LuFe₂Si₂ (lutetium iron silicide) in I4/mmm, #139, (101) facet, outermost layer a half-occupied layer of Lu, subsurface Fe / r²SCAN / E_surf 2.07 J/m2
Ca2Pt4P3 in I-4m2, (114) surface, ending in Pt over P / r²SCAN / E_surf 0.91 J/m2
La₅AuSe₄ (lanthanum gold selenide) in Immm, #71, (105) facet, outermost layer La₅AuSe₄, subsurface La₅AuSe₄ / r2SCAN+rVV10 / E_surf 0.77 J/m2
NaCrSi2O6 in C2/c, (100) surface, ending in half a plane of NaCr over O / r2SCAN+U / E_surf 1.41 J/m2
MgIn₈ intermetallic in I4/mmm, #139, (301) facet, outermost layer MgIn₈, subsurface MgIn₈ / r²SCAN / E_surf 0.37 J/m2
rock-salt SnTe in Fm-3m, (111) surface, ending in half a plane of Sn over Te / r2SCAN+rVV10 / E_surf 0.40 J/m2
WGe₂ (tungsten germanide) in Pnma, #62, (100) facet, outermost layer Ge, subsurface Ge and 2 W / r²SCAN / E_surf 1.95 J/m2
cupromolybdite (Cu₃Mo₂O₉), (101) facet, outermost layer 2 O (out of 3 O), subsurface Cu, 2 O (out of 3 O), Mo (out of MoO), O (out of MoO), O (out of 3 O), Mo, O (out of 3 O) and O / r²SCAN / E_surf 0.36 J/m2
Ag₅O₄Si in Pnnm, #58, (010) facet, outermost layer O, subsurface 2 O / r²SCAN / E_surf 0.62 J/m2
AgCoF3 in R-3c, (10-14) surface, ending in F over AgCoF / r2SCAN+U / E_surf 0.61 J/m2
2H delafossite CrCuO₂, (112̄0) facet, outermost layer CrCuO2, subsurface CrCuO2 / r2SCAN+U / E_surf 1.58 J/m2
C₆H₂Cl₄InN₂S₄ in Cmcm, #63, (010) facet, outermost layer 2 N, subsurface 4 S and 2 Cl / r2SCAN+rVV10 / E_surf 0.19 J/m2
K2MnF6 in Fm-3m, (331) surface, ending in half a plane of F over half a plane of KF, half a plane of Mn, half a plane of KF, 2 F, half a plane of F and KF / r2SCAN+U / E_surf 0.19 J/m2
PrRu₂P₂ (praseodymium ruthenium phosphide) in I4/mmm, #139, (103) facet, outermost layer Ru, subsurface P / r²SCAN / E_surf 1.39 J/m2
6H-ZnSe in P63mc, (10-10) surface, ending in half a plane of ZnSe over ZnSe / r²SCAN / E_surf 0.65 J/m2 [measured: ZnSe (F-43m): surface energy = 0.6 J/m² ((110) face, fracture energy, fracture experiments)]
BaFe₄O₇ (barium iron oxide) in P6₃/m, #176, (101̄0) facet, outermost layer BaFe₂O₄, subsurface Fe₄O₆ / r2SCAN+U / E_surf 1.02 J/m2
Ba₅Sb₃ (barium antimonide) in P6₃/mcm, #193, (101̄1) facet, outermost layer a half-occupied layer of Ba, subsurface Sb, Ba, BaSb, Ba, Sb, 2 Ba and Sb / r2SCAN+rVV10 / E_surf 0.61 J/m2
trigonal FeGa₂S₄, (0001) facet, outermost layer S, subsurface Ga / r2SCAN+rVV10 / E_surf 0.14 J/m2
H₁₀N₄NiO₈S₂ in P1̄, #2, (010) facet, outermost layer H, subsurface O / r2SCAN+U+rVV10 / E_surf 0.46 J/m2
wurtzite-derived Mg₂N₃P, (110) facet, outermost layer N, subsurface MgPN / r²SCAN / E_surf 1.87 J/m2
MnO₆Se₂Sr in P2₁/c, #14, (011) facet, outermost layer O, subsurface Mn / r2SCAN+U / E_surf 0.34 J/m2
Ag2SnTe2S in Cmc21, (110) surface, ending in SnTeS over Ag / r2SCAN+rVV10 / E_surf 0.39 J/m2
ordered SbTe₀.₅Se₂.₅ in Cmcm, #63, (100) facet, outermost layer a half-occupied layer of Sb₂TeSe₅, subsurface Sb₂TeSe₅ / r2SCAN+rVV10 / E_surf 0.16 J/m2
BaPd2Se4 in P21/m, (001) surface, ending in BaSe over Se / r2SCAN+rVV10 / E_surf 0.72 J/m2